First-principles data

1. orthorhombic Fe3B (Pnma), neutral Fe vacancy, site 8d at 0.18 0.06 0.65, Fe-rich: r²SCAN formation energy before relaxation 2.19 eV, change in total magnetic moment -2.7 μ_B
2. Te2SO7 (Pmn21), Va_O^{×} defect, 4b lattice site, (x, y, z) = (0.14, 0.48, 0.36), O-rich chemical potential limit: r²SCAN+rVV10 formation energy before relaxation 3.04 eV, change in total magnetic moment 0.0 μ_B
3. Sm3Ir2Si2 (Cmcm), Va_Sm^{×} defect, 8f position, fractional coordinates 0, 0.27, 0.6, samarium-rich environment: r²SCAN formation energy before relaxation 3.81 eV, change in net magnetisation with 4f moments omitted 0.0 μ_B
4. Pd2TiIn (Fm-3m), Va_In^{×} defect, In-rich limit: r²SCAN formation energy before relaxation 2.67 eV, change in total magnetic moment 0.0 μ_B
5. Ba5In4Te4S7 (Imm2), Va_Ba^{×} defect, lattice site 2a (0 0 0), μ_Ba at the Ba-rich limit: r²SCAN+rVV10 formation energy before relaxation 7.53 eV, change in total magnetic moment 0.0 μ_B
6. Cu3InO6 (Cmmm), neutral O vacancy, site 8p at 0.19 0.13 0, O-rich: r²SCAN formation energy before relaxation 1.87 eV, change in total magnetic moment 0.0 μ_B
7. MgZn3O4 (Pmn21), neutral Mg vacancy, Mg-rich: r²SCAN formation energy before relaxation 9.26 eV, change in total magnetic moment 2 μ_B
8. Mo3Te4 (R-3), Va_Mo^{×} defect, Mo-rich limit: r²SCAN formation energy before relaxation 2.44 eV, change in total magnetic moment 0.0 μ_B
9. hexagonal iron monogermanide (P6/mmm), Va_Ge^{×} defect, lattice site 1a (0 0 0), μ_Ge at the Ge-rich limit: r²SCAN formation energy before relaxation 1.61 eV, change in total magnetic moment 0.6 μ_B
10. BaSi7N10 (Pc), Va_N^{×} defect, lattice site 2a (0.22 0.16 0.34), μ_N at the N-rich limit: r²SCAN formation energy before relaxation 5.06 eV, change in total magnetic moment 1 μ_B
11. NiVO4 (C2/m), neutral O vacancy, site 4i at 0.14 0 1.0, O-rich: r²SCAN+U formation energy before relaxation 3.19 eV, change in total magnetic moment 2 μ_B
12. Be2SeS (I-42d), Va_Se^{×} defect, Se-rich limit: r²SCAN formation energy before relaxation 5.25 eV, change in total magnetic moment 0.0 μ_B
13. monoclinic NiCo2Se4 (C2/m), Va_Se^{×} defect, Wyckoff position 4i (0.13, 0, 0.46), Se-rich limit: r²SCAN formation energy before relaxation 1.99 eV, change in total magnetic moment 0.7 μ_B
14. Zn2Sn2As3P (C2), Va_P^{×} defect, P-rich limit: r²SCAN+rVV10 formation energy before relaxation 2.79 eV, change in total magnetic moment 0.9 μ_B
15. Ba2Hf7O16 (R-3), Va_O^{×} defect, O-rich chemical potential, lattice site 6c, frac. coords. [0, 0, 0.43]: r²SCAN formation energy before relaxation 6.78 eV, change in total magnetic moment 0.0 μ_B
16. Ti4C3O (Cmmm), Va_Ti^{×} defect, Wyckoff position 4g (0.26, 0, 0), Ti-rich limit: r²SCAN formation energy before relaxation 5.64 eV, change in total magnetic moment 0.0 μ_B